At the PBE0-D3(BJ)//ωB97X-D3(BJ) level, the gas-phase dissociative electron attachment e⁻ + PHF → PH + F⁻ (remark: not checked against measurements) shows a thermochemical threshold energy at 0 K of 1.39 eV.
According to PBE0-D3(BJ)//ωB97X-D3(BJ), the gas-phase dissociative ionization e⁻ + GaMe(OH) → GaMe + OH⁺ + 2 e⁻ (remark: not checked against measurements) has a thermochemical threshold energy at 0 K of 15.84 eV.
According to r2SCAN-D4//ωB97X-D3(BJ), the gas-phase dissociative electron attachment e⁻ + WO2Et2 → W(O)Et2⁻ (rearranged) + O (remark: not checked against measurements) has a thermochemical threshold energy at 0 K of 5.68 eV.
At the r2SCAN-D4//ωB97X-D3(BJ) level, the gas-phase ion-pair formation e⁻ + SiH2(PMe3) → SiH(PMe3)⁺ + H⁻ + e⁻ (remark: not checked against measurements) shows a thermochemical threshold energy at 0 K of 8.88 eV.
According to PBE0-D3(BJ)//ωB97X-D3(BJ), the gas-phase DEA reaction MoBr(CO)₂ + e⁻ → Mo(CO)₂ + Br⁻ (remark: not checked against measurements; a ground state's spin is unsure) has a thermochemical threshold energy at 0 K of 0.48 eV.
According to r2SCAN-D4//ωB97X-D3(BJ), the gas-phase dissociative ionization e⁻ + SnCl3(OiPr) → SnCl3⁺ + OiPr + 2 e⁻ (remark: not checked against measurements) has a thermochemical threshold energy at 0 K of 11.69 eV.
According to PBE0-D3(BJ)//ωB97X-D3(BJ), the gas-phase dissociative ionization e⁻ + PhOMe → Ph⁺ + OCH3 + 2 e⁻ (parent molecule: anisole) has a thermochemical threshold energy at 0 K of 12.40 eV.
At the B2GP-PLYP-D3(BJ)//ωB97X-D3(BJ) level, the gas-phase ion-pair formation e⁻ + ZnCl(NEtMe) → Zn(NEtMe)⁺ + Cl⁻ + e⁻ (remark: not checked against measurements) shows a thermochemical threshold energy at 0 K of 8.23 eV.
According to ωB97M-V//ωB97X-D3(BJ), the gas-phase dissociative ionization e⁻ + BH2Me → BH2⁺ + CH3 + 2 e⁻ (remark: not checked against measurements) has a thermochemical threshold energy at 0 K of 12.73 eV.
At the ωB97M-V//ωB97X-D3(BJ) level, the gas-phase dissociative electron attachment e⁻ + Sn(NEtMe)2 → Sn(NEtMe)⁻ + NEtMe (remark: not checked against measurements) shows a thermochemical threshold energy at 0 K of 1.89 eV.
At the PBE0-D3(BJ)//ωB97X-D3(BJ) level, the gas-phase dissociative ionization e⁻ + OF2 → OF⁺ + F + 2 e⁻ (remark: not checked against measurements) shows a thermochemical threshold energy at 0 K of 14.16 eV.
At the ωB97M-V//ωB97X-D3(BJ) level, the gas-phase DEA reaction NFCl + e⁻ → NF + Cl⁻ (remark: not checked against measurements) shows a thermochemical threshold energy at 0 K of -1.53 eV.
According to B2GP-PLYP-D3(BJ)//ωB97X-D3(BJ), I⁺ fragment ion production via e⁻ + InI₂ → InI + I⁺ + 2e⁻ in the gas phase (remark: not checked against measurements) has a thermochemical threshold energy at 0 K of 11.26 eV.
At the PBE0-D3(BJ)//ωB97X-D3(BJ) level, the gas-phase dissociative ionization e⁻ + GaEtCl → GaCl + C2H5⁺ + 2 e⁻ (remark: not checked against measurements) shows a thermochemical threshold energy at 0 K of 8.88 eV.
According to B2GP-PLYP-D3(BJ)//ωB97X-D3(BJ), the gas-phase dissociative ionization e⁻ + Rh(thd)(CO)2 → Rh(CO)2 + thd⁺ (rearranged) + 2 e⁻ (thd: 2,2,6,6-tetramethyl-3,5-heptanedionato) (remark: not checked against measurements) has a thermochemical threshold energy at 0 K of 10.40 eV.
According to CCSD(T)//ωB97X-D3(BJ), F⁺ fragment ion production via e⁻ + CH₂FCH₂F → CH₂FCH₂ + F⁺ + 2e⁻ in the gas phase (parent molecule: 1,2-difluoroethane) has a thermochemical threshold energy at 0 K of 22.08 eV.
According to r2SCAN-D4//ωB97X-D3(BJ), the gas-phase dissociative ionization e⁻ + InMe2(GeH3) → InMe2 + GeH3⁺ + 2 e⁻ (remark: not checked against measurements) has a thermochemical threshold energy at 0 K of 10.62 eV.
According to CCSD(T)//ωB97X-D3(BJ), the gas-phase ion-pair formation e⁻ + GaI3 → GaI2⁺ + I⁻ + e⁻ (remark: not checked against measurements) has a thermochemical threshold energy at 0 K of 7.16 eV.
At the B2GP-PLYP-D3(BJ)//ωB97X-D3(BJ) level, the gas-phase dissociative ionization e⁻ + W(CO)4(NCMe) → W(CO)3(NCMe) + CO⁺ + 2 e⁻ (NCMe: acetonitrile) (remark: not checked against measurements) shows a thermochemical threshold energy at 0 K of 15.95 eV.
According to B2GP-PLYP-D3(BJ)//ωB97X-D3(BJ), the gas-phase dissociative ionization e⁻ + TeCl(OEt) → TeCl⁺ + OEt + 2 e⁻ (remark: not checked against measurements; a structure keeps a stray imaginary mode) has a thermochemical threshold energy at 0 K of 11.07 eV.
At the PBE0-D3(BJ)//ωB97X-D3(BJ) level, the gas-phase dissociative electron attachment e⁻ + CaMe → Ca + CH3⁻ (remark: not checked against measurements) shows a thermochemical threshold energy at 0 K of 1.66 eV.
At the CCSD(T)//ωB97X-D3(BJ) level, the gas-phase ion-pair formation e⁻ + AlMePh → AlPh⁺ + CH3⁻ + e⁻ (remark: not checked against measurements) shows a thermochemical threshold energy at 0 K of 9.48 eV.
According to r2SCAN-D4//ωB97X-D3(BJ), the gas-phase reaction e + InH₃(NH₃) → NH₃⁺ + InH₃ + 2e (remark: not checked against measurements) has a thermochemical threshold energy at 0 K of 10.69 eV.
At the ωB97M-V//ωB97X-D3(BJ) level, the gas-phase dissociative ionization e⁻ + GeH(OH) → GeH + OH⁺ + 2 e⁻ (remark: not checked against measurements) shows a thermochemical threshold energy at 0 K of 17.22 eV.